Calculated properties

Ag2CaSi2 (I4/mmm, #139), +2.4% (100) biaxial strain by vdW-DF-C09 -> mean atomic volume 19 Å3/atom
Ru3CoNi2Pt2 (I4mm, #107) by DFT-PBEsol -> mean atomic volume 13 Å3/atom